According to DFT-r2SCAN, Ta substituting for Rh at the Σ3 (111)[1-10] symmetric tilt grain boundary in CsCl-type RhAl (one solute atom per 0.61 nm²) (remark: not checked against measurements) has a segregation energy at the most stable site, relative to a substitutional site in bulk RhAl (negative = favorable segregation) of -1.73 eV.

At the DFT-r2SCAN level, substitutional Ru on Rh sites at the RhAl(110)/O-terminated α-quartz SiO₂(0001) coincidence interface (solute occupying the most compressed Rh site, one per 1.25 nm², surface cells matched 10:6, rotated by 0°, SiO₂ strained 0.9% and -1.1%) (remark: not checked against measurements; an idealized interface, with no sites tried inside the SiO2; the partner has distorted) shows an energy of the segregated solute minus that of the solute on a substitutional site in bulk RhAl of 0.51 eV.